Calculated properties

Within DFT (PBE), WNbO4(010) (space group Cmmm, #65) (film 10.6 angstroms in thickness) is found to have a work function of 4.59 eV.

chalcopyrite CuAlS2 (space group I-42d) was studied in DFT-LDA, where its calculated band gap equals 1.82 eV. Measurements on it find a band gap of 3.5 eV (chalcopyrite).

Within DFT (PBEsol), FeTi2S4(001) (space group C2/m, #12) (film 10.0 angstroms in thickness) (remark: doubtful) is found to have a work function of 5.01 eV.

A freestanding sheet of In2SeS (space group P-3m1, #164) (N = 3 layers) was studied in LDA (VWN), where its calculated band gap equals 0.80 eV.